Simulation summary

At the rev-vdW-DF2 level, Hf(N(CH3)2)2(NH3)Cp adsorbed on Hf/N-terminated HfN(100) (remark: the program warned about an electronic state) shows a d(Hf_ads–N_surf), shortest of 2.35 Å, a d_min(Hf_ads-Hf_surf) of 3.22 Å, a d(N_ads–Hf_surf), shortest of 2.30 Å, a d(C_ads–Hf_surf), shortest of 2.59 Å, a maximum Hf–N bond distance in the adsorbate of 2.46 Å and a maximum C–N bond distance in the adsorbate of 1.47 Å.